PBEsol+DMFT run on Ti2CaO4 (space group Cmcm, orthorhombic), Y_Ca center, 1-in-6 replacement finished: largest persistent d-electron local moment in the paramagnet = 0.314 Bohr magnetons, highest instantaneous on-site magnetic moment of the d electrons = 1.380 Bohr magnetons
PBEsol+DMFT run on VMgN2 (space group R-3m, rhombohedral) finished: largest persistent d-electron local moment in the paramagnet = 0.392 Bohr magnetons, highest instantaneous on-site magnetic moment of the d electrons = 1.662 Bohr magnetons, quasiparticle mass enhancement 1/Z = 1.468
PBEsol+DMFT run on ScFeCo2C (space group P4/mmm) finished: largest persistent d-electron local moment in the paramagnet = 0.507 Bohr magnetons, highest instantaneous on-site magnetic moment of the d electrons = 1.762 Bohr magnetons
PBEsol+DMFT run on FeNi5 (space group P4/mmm), (110) surface, 3.5 Å film finished: largest persistent d-electron local moment in the paramagnet = 2.829 Bohr magnetons, highest instantaneous on-site magnetic moment of the d electrons = 2.945 Bohr magnetons
PBEsol+DMFT run on chalcopyrite silver aluminium telluride, Cr_Ag center, 1-in-8 replacement finished: largest persistent d-electron local moment in the paramagnet = 4.771 Bohr magnetons, highest instantaneous on-site magnetic moment of the d electrons = 4.796 Bohr magnetons
PBEsol+DMFT run on Ti2V5W5 (space group P3m1) finished: largest persistent d-electron local moment in the paramagnet = 0.510 Bohr magnetons, highest instantaneous on-site magnetic moment of the d electrons = 1.937 Bohr magnetons
PBEsol+DMFT run on W2NbTiN4 (space group Amm2, orthorhombic), V_W (q = 0) center (site 2 of 2), cell size N_atoms = 24 finished: largest persistent d-electron local moment in the paramagnet = 0.063 Bohr magnetons, highest instantaneous on-site magnetic moment of the d electrons = 1.581 Bohr magnetons
PBEsol+DMFT run on Co2Mg2Ge (space group P4/mbm, tetragonal), In_Ge center, doped with 12.5% indium finished: largest persistent d-electron local moment in the paramagnet = 0.229 Bohr magnetons, highest instantaneous on-site magnetic moment of the d electrons = 1.364 Bohr magnetons